Calculated properties

* polar Pca2₁ phase of HfO2 with 6.25 cat.% Sc and compensating vacancies on 1.56% of O sites, (111) film at 0% biaxial strain, one quasi-random Hf30Sc2O63 cell, single domain, axis 1 the long one and 3 along the polarization as counted from fluorite: r²SCAN+rVV10 (remark: not checked against measurements) stiffness tensor element c44 91 GPa, stiffness tensor element c55 91 GPa, stiffness tensor element c66 129 GPa
* low-density amorphous structure of InGaZnO4 at 5.24 grams per cubic centimetre, Zn atom (neighbours O at 1.91, 1.98 and 2.06 Å; nearest metal Ga at 2.83 Å; 2.35 Å from the defect) at an O vacancy holding one H (charge 0; as H on metal; the missing O was bonded to 2 In and 2 Zn; nearest metals In at 2.1 Å, Zn at 2.4 Å, In at 2.4 Å, Zn at 2.6 Å and Ga at 4.1 Å): LAK on r²SCAN geometries (remark: a learned potential made the glass; this form is never the stable one in HSE06) site-projected s spin magnetisation (PAW sphere) 0.015 electrons, p contribution to the atom's net spin in its projector augmented-wave (PAW) sphere 0.024 electrons, spin-up minus spin-down d occupation in the atom's PAW sphere 0.015 electrons
* Mo2GaC MAX phase (space group P6_3/mmc), r2SCAN structure: LAK Fermi velocity averaged over the Fermi surface 5.16 ×10⁵ m/s
* amorphous phase of In-Ga-Zn-O with 3:1:1 cation stoichiometry, In atom (bonded to 6 O; 3.00 Å from the defect) at interstitial H (charge -1; as a hydroxyl; nearest metals Ga at 2.5 Å, In at 2.7 Å, In at 3.0 Å, In at 3.0 Å and In at 3.3 Å): LAK on r²SCAN geometries (remark: such values missed their lab check, which had only other elements; a learned potential made the glass; it may ionize in a larger cell; metals trap two of the electrons, and in HSE06 such forms are almost never as stable as charge +1; includes a lasting rearrangement of the glass; the sign means little, as η is near 1) indium-115 quadrupolar coupling C_Q 185 MHz
* Si dangling bond with three Si back-bonds in the near-interface region of Si(001) covered by Al2O3, 0.9 Å into the Si from interface 1, the upper (001) face of Si against Al2O3, total charge 0, reaction: Si-H + H2O → Si-OH + H2: HISS (remark: one path at one site in one model; a route with other bond changes is lower; an end point may not be fully relaxed; more than one step, with one saddle converged; not checked against measurements) saddle-point energy measured from the neutral passivated site and a gas-phase H2O molecule at infinite separation 1.00 eV
* aqueous-phase Si–H scission of SiH2F-H by the OH⁻ ion, 3 further explicit waters, etchant at 1 mol/L, associative path: r²SCAN-D4/SMD//B3LYP-D4 (remark: this method missed its lab check) free energy of the pre-reaction complex with respect to the isolated reactants at 25 °C 31.3 kJ/mol, Gibbs free energy of the intermediate (adduct) relative to the separated reactants at 25 °C -18.2 kJ/mol, free-energy change at 25 °C on going from the separated reactants to the second transition state (in which Si–H breaks and 2 H transfers occur) 18.5 kJ/mol, relative free energy of the product complex (PC) at 25 °C, with the sum of the isolated reactants set to zero -106.3 kJ/mol
* bare monoclinic WO3(001), ordered monolayer of the thiol C12H10S (R-SH → RS* + H*, R = biphenyl-4-yl, H* on a surface anion), 3.69 molecules per nm², 2 per cell: rev-vdW-DF2 (remark: this kind of calculation missed its lab check; protons moved, so the layer isn't quite the equation's product) SAM thickness (uncoated surface's top atom to molecules' top atom, H atoms excluded) 7.8 angstrom
* surface reaction SiCl2OC(CH3)(CHC(CH3)(O))(ads) → acac(ads) + SiCl2(ads) on NiSi2(111) with Si termination, acac: acetylacetonate: optB88-vdW//rev-vdW-DF2 (remark: the same calculation in rev-vdW-DF2 missed its lab check) intrinsic activation energy of the surface step, from the adsorbed reactant 1.58 eV